Relaxed structures from a DFT study of the gas-phase abstraction Ir(EtCp)(CO)2 + Cl → Ir(cyclo[C(CHCH3)CHCHCHCH])(CO)2 + HCl

They can include metastable forms and fragments. Learned potentials proposed many of the starting structures.

The reactants' complex (9 C, 1 Cl, 9 H, 1 Ir and 2 O atoms, doublet), relaxed in ωB97X-D3(BJ):
22
pbc="F F F"
Ir -0.432 -0.686 -1.235
C 0.986 2.31 1.241
H 0.794 3.291 1.701
H 1.039 2.455 0.152
H 1.964 1.957 1.608
C -0.134 1.335 1.587
H -1.097 1.74 1.242
H -0.207 1.207 2.683
C 0.037 -0.031 0.992
C 1.186 -0.553 0.321
H 2.123 -0.019 0.171
C 0.97 -1.957 0.031
H 1.693 -2.638 -0.416
C -0.355 -2.267 0.402
H -0.848 -3.232 0.293
C -0.959 -1.054 0.918
H -1.973 -0.97 1.31
C 0.491 -0.327 -2.848
O 1.073 -0.117 -3.804
C -2.051 -1.024 -2.16
O -3.033 -1.247 -2.691
Cl -1.268 1.828 -1.496
